| crystal | case | method | remark | result |
|---|---|---|---|---|
| bare RuO2(110) | etch step SF6(g) → 2 F (each on 1 Ru) + SF4 (near the surface, with no covalent bond to it) (SF6 breaking its S-F bond), 1.18 nm² cell | transition-state theory on r2SCAN+rVV10 | not checked against measurements; r2SCAN+rVV10's magnetism here may be an artefact | log10(k/s⁻¹) from the adsorbed state at 25 °C 9.2; log10(k/s⁻¹) from the adsorbed state at 250 °C 11.0; log10(k/s⁻¹) from the adsorbed state at 600 °C 12.0 |
| α-cristobalite SiO2(101) at 4.9 NH2/nm² | etch step (*O)SiF3 + HF(g) + HF(g) → *OH + HF(g) + SiF4(g) (HF breaking the last Si-O back bond, with a second HF as the proton's relay; once the site has reacted with 2 HF), simulation cell of 1.63 nm² | transition-state theory on HSE06-D3(BJ)//r2SCAN+rVV10 with a ωB97M-V cluster correction | r2SCAN+rVV10 missed its lab check on barriers; a higher saddle may lie on the way; a lower path may exist; a proton is already shared or passed in the adsorbed state; other bonds change too; the surface is metastable, as it has a lower form | log10(k/s⁻¹) for barrier crossing from the adsorbed state at 25 °C -17.1; log10(k/s⁻¹) for barrier crossing from the adsorbed state at 250 °C -4.1; log10(k/s⁻¹) for barrier crossing from the adsorbed state at 600 °C 2.8 |
| bare β-Si3N4(0001) | reaction SiH3* → SiH2* + H* (further dissociation; following SiH3(NiPr2) → SiH3* + NiPr2*; the grafted Si is bonded to one N of the surface), in-plane supercell area of 1.50 nm² | transition-state theory on HSE06-D3(BJ)//r2SCAN+rVV10 | not checked against measurements | log₁₀(k/s⁻¹) for barrier crossing at 100 °C 5.5; log₁₀(k/s⁻¹) for barrier crossing at 200 °C 6.9; log₁₀(k/s⁻¹) for barrier crossing at 300 °C 7.8; log₁₀(k/s⁻¹) for barrier crossing at 400 °C 8.4 |
| clean Re(0001) | reaction SiH2Cl2 → SiH2Cl* + Cl* (dissociative adsorption), A = 1.05 nm² per surface cell | transition-state theory on r2SCAN+rVV10 | this method missed its lab check on barriers; a lower path may exist | log10(k/s⁻¹) from the adsorbed state at 100 °C 8.2; log10(k/s⁻¹) from the adsorbed state at 200 °C 9.3; log10(k/s⁻¹) from the adsorbed state at 300 °C 9.9; log10(k/s⁻¹) from the adsorbed state at 400 °C 10.4 |
| Si(001)-(2×1):H surface with SB steps of the rebonded type, bare only at the reaction site | reaction SiH2Cl2(g) → SiH2Cl* + Cl* (dissociative adsorption) at two neighbouring rebonded atoms at a step's foot (bare Si and bare Si), A = 4.73 nm² per surface cell | transition-state theory on r2SCAN+rVV10 | this method missed its lab check on barriers; a lower path may exist | log10(k/s⁻¹) from the adsorbed state at 800 °C 11.0; log10(k/s⁻¹) from the adsorbed state at 1000 °C 11.1 |
| otherwise adsorbate-free Ge(001)-(2×1) | reaction SnH2* → SnH* + H* (decomposition of an adsorbed fragment; the group's H moves to a surface Ge atom that is two bonds from its site) bridging the two atoms of one dimer (Ge and Ge), A = 2.56 nm² per surface cell | transition-state theory on RPBE//r2SCAN+rVV10 | r2SCAN+rVV10 missed its lab check on barriers | log10 of the rate constant in s⁻¹ at 300 °C 9.0; log10 of the rate constant in s⁻¹ at 400 °C 9.5; log10 of the rate constant in s⁻¹ at 500 °C 9.9 |
| HfF4 surface with (-111) orientation | ligand transfer F* + AlCl(CH3)2 → Cl* + AlF(CH3)2, which hands Cl to a top Hf atom (originally bonded to 6 F), surface area of 1.78 nm² per cell | transition-state theory on RPBE//r2SCAN+rVV10 | r2SCAN+rVV10 missed its lab check on barriers; a higher saddle may lie on the way; a lower path may exist | log10(k/s⁻¹) from the adsorbed state at 150 °C 7.6 |
| otherwise clean (110)-oriented InP surface | reaction Al(CH3)2* → AlCH3* + CH3* (decomposition of an adsorbed fragment; the group's CH3 moves to a surface In atom that is bonded to its site, and its Al atom bonds to a surface P atom that is two bonds from its site) at two bonded surface atoms (In-CH3 and P-Al(CH3)2), A = 1.47 nm² per surface cell | transition-state theory on ωB97M-V//r2SCAN+rVV10 | r2SCAN+rVV10 missed its lab check on barriers; the surface rearranged as it relaxed | log₁₀ of the first-order rate constant for crossing the barrier from the start of the path, in s⁻¹, at 400 °C 7.3; log₁₀ of the first-order rate constant for crossing the barrier from the start of the path, in s⁻¹, at 550 °C 8.3; log₁₀ of the first-order rate constant for crossing the barrier from the start of the path, in s⁻¹, at 700 °C 9.0 |
| hydroxylated α-Al2O3(0001), with 15.3 bridging OH per nm² | reaction O-H* + (O)2GaEt* → (O)3Ga* + C2H6 (later ligand exchange; following O-H* + GaEt3 → O-GaEt2* + C2H6 and then O-H* + O-GaEt2* → (O)2GaEt* + C2H6; the grafted Ga is bonded to two O and one OH of the surface), 1.37 nm² cell | transition-state theory on r2SCAN+rVV10 | this method missed its lab check on barriers | log₁₀(k/s⁻¹) for barrier crossing at 100 °C -6.7; log₁₀(k/s⁻¹) for barrier crossing at 200 °C -2.5; log₁₀(k/s⁻¹) for barrier crossing at 300 °C 0.1; log₁₀(k/s⁻¹) for barrier crossing at 400 °C 2.0 |
| OH/H2O-terminated GaN(0001) in a 3:1 ratio over all outermost Ga atoms | reaction O-H* + Si2Cl6 → O-Si(SiCl3)Cl2* + HCl (first ligand exchange; SiCl3 = trichlorosilyl), A = 1.05 nm² per surface cell | transition-state theory on r2SCAN+rVV10 | this method missed its lab check on barriers; a more strongly bound state lies off this path; other bonds change too; the polar slab has an unscreened field | log10(k/s⁻¹) from the adsorbed state at 100 °C 5.3; log10(k/s⁻¹) from the adsorbed state at 200 °C 7.3; log10(k/s⁻¹) from the adsorbed state at 300 °C 8.5; log10(k/s⁻¹) from the adsorbed state at 400 °C 9.4 |
| bare Ag(111) | reaction AlMe3 → AlMe2* + Me* (dissociative adsorption), 1.15 nm² cell | transition-state theory on rev-vdW-DF2//r2SCAN+rVV10 | r2SCAN+rVV10 missed its lab check on barriers | log10(k/s⁻¹) from the adsorbed state at 300 °C 7.2; log10(k/s⁻¹) from the adsorbed state at 400 °C 8.1 |
| Pd(111) with 1.0 Br per nm² on its terrace | etch step *Pd + *Br → PdBr(g) (the Pd is an adatom, and takes Br from the terrace), 1.05 nm² cell | transition-state theory on r2SCAN+rVV10 | not checked against measurements; a higher saddle may lie on the way; r2SCAN+rVV10's magnetism here may be an artefact; the products lie above the transition state | log10 of the rate constant for crossing the barrier (in s⁻¹) at 25 °C 10.1; log10 of the rate constant for crossing the barrier (in s⁻¹) at 250 °C 11.1; log10 of the rate constant for crossing the barrier (in s⁻¹) at 600 °C 11.6 |
| clean Pt(111) | reaction SiH2Cl* → SiH2* + Cl* (further dissociation; following SiH2Cl2 → SiH2Cl* + Cl*; the grafted Si is bonded to one Pt of the surface), A = 1.07 nm² per surface cell | transition-state theory on rev-vdW-DF2//r2SCAN+rVV10 | not checked against measurements; its electronic state is in doubt | log10 of the rate constant in s⁻¹ at 100 °C 7.0; log10 of the rate constant in s⁻¹ at 200 °C 8.1; log10 of the rate constant in s⁻¹ at 300 °C 8.9; log10 of the rate constant in s⁻¹ at 400 °C 9.4 |
| otherwise clean InSb(110) | reaction C2H5* + H* → C2H6(g) (recombinative desorption) at two top atoms that face each other across a trough (In-C2H5 and Sb-H), 1.80 nm² cell | transition-state theory on ωB97M-V//r2SCAN+rVV10 | r2SCAN+rVV10 missed its lab check on barriers | log10 of the rate constant in s⁻¹ at 300 °C 2.3; log10 of the rate constant in s⁻¹ at 400 °C 3.8; log10 of the rate constant in s⁻¹ at 500 °C 4.9 |
| Cl/Si0.5Ge0.5(100)-(2×1) at a coverage of one Cl on each dimer atom | etch step (*Ge)SiCl3 + *Ge-Cl → *Ge + *Ge + SiCl4(g) (SiCl4 leaving, with a neighbour's Cl; once the site has reacted with 2 Cl2), at the Si that starts bonded to Cl at 2.07, Cl at 2.07, Cl at 2.08, Cl at 2.68 and Ge at 2.55 Å, whose 2.55 Å bond breaks, 1.22 nm² cell | transition-state theory on HSE06-D3(BJ)//r2SCAN+rVV10 | r2SCAN+rVV10 missed its lab check on barriers; includes the strain of a crowded layer; one random arrangement of the alloy | log10(k/s⁻¹) for barrier crossing at 25 °C 7.3; log10(k/s⁻¹) for barrier crossing at 250 °C 9.7; log10(k/s⁻¹) for barrier crossing at 600 °C 11.0 |
| otherwise H-covered diamond(110) | reaction BH3(g) → BH2* + H* (dissociative adsorption) at two bonded surface atoms (bare C and bare C), 1.07 nm² cell | transition-state theory on r2SCAN+rVV10 | this method missed its lab check on barriers | log10(k/s⁻¹) from the adsorbed state at 700 °C 12.1; log10(k/s⁻¹) from the adsorbed state at 900 °C 12.2; log10(k/s⁻¹) from the adsorbed state at 1100 °C 12.3 |